Compound  Symmetry  Method  Result
Sc2MoGa5  #107  r2SCAN  resistivity × MFP, worst axis 23.2 ×10⁻¹⁶ Ω m²
Sr6NiPd  #163  r2SCAN  resistivity × MFP, worst axis 63.2 ×10⁻¹⁶ Ω m²; charge-current spin polarization Pj 7 %
Sc3Pt2Si3  #63  r2SCAN  resistivity × MFP, worst axis 44.7 ×10⁻¹⁶ Ω m²
Nb2Mn3Ni  #194  r2SCAN  resistivity × MFP, worst axis 24.9 ×10⁻¹⁶ Ω m²
Th2Al  #140  r2SCAN  resistivity × MFP, worst axis 17.8 ×10⁻¹⁶ Ω m²
Ba2PdAgAl6  R-3m  r2SCAN  resistivity × MFP, worst axis 34.7 ×10⁻¹⁶ Ω m²
Ca2Pt3InGe4  P-4m2  r2SCAN  resistivity × MFP, worst axis 19.3 ×10⁻¹⁶ Ω m²
ScRhPtIn  #119  r2SCAN  resistivity × MFP, worst axis 49.5 ×10⁻¹⁶ Ω m²
YNi5B2  #71  r2SCAN  resistivity × MFP, worst axis 15.9 ×10⁻¹⁶ Ω m²
PdGa6Ge2  P-62m  r2SCAN  resistivity × MFP, worst axis 12.9 ×10⁻¹⁶ Ω m²
Y8Sn5Bi  #82  r2SCAN  resistivity × MFP, worst axis 55.8 ×10⁻¹⁶ Ω m²; charge-current spin polarization Pj 81 %
CaMg4Rh2  P42/mnm  r2SCAN  resistivity × MFP, worst axis 17.5 ×10⁻¹⁶ Ω m²
Pd4Ag2Au3  #12  r2SCAN  resistivity × MFP, worst axis 13.4 ×10⁻¹⁶ Ω m²
Pd9Cu2In  #123  r2SCAN  resistivity × MFP, worst axis 13.9 ×10⁻¹⁶ Ω m²
Hf4CoAu  #123  r2SCAN  resistivity × MFP, worst axis 78.3 ×10⁻¹⁶ Ω m²
KAu4Sn2  #120  r2SCAN  resistivity × MFP, worst axis 23.9 ×10⁻¹⁶ Ω m²